Computed values

Crystal & Symmetry & Functional & Remark & Result \\
\hline
V$_6$IrSi & Pm$\bar{3}$, #200 & r2SCAN & metallic, and in good metals electrons carry most of the heat & electronic thermal conductivity from the Wiedemann–Franz law at 300 K 8.0 W/m-K; Pugh's ratio B/G 2.03; longitudinal sound velocity 6.76 km/s; v$_t$ 3.69 km/s; mean sound velocity v$_m$ 4.11 km/s; θ$_D$ 519 K; κ$_L$,min 1.4 W/m-K \\
Ca3LaSi8 & P-4m2 & r2SCAN & - & worst-axis ρ$_{0λ}$ 57.6 ×10⁻¹⁶ Ω m² \\
Zr$_6$Co$_2$N & P2$_1$/c, #14 & r2SCAN & - & density of states at the Fermi level 0.75 per eV per atom \\
ScPd$_2$Al$_4$ & Pnma, #62 & r2SCAN & - & ratio of absorption cross-section to particle volume for a small sphere suspended in water at wavelengths of 400 to 700 nm 17 μm²/μm³; ratio of absorption cross-section to particle volume for a small sphere suspended in water at wavelengths of 700 to 1350 nm 5.7 μm²/μm³ \\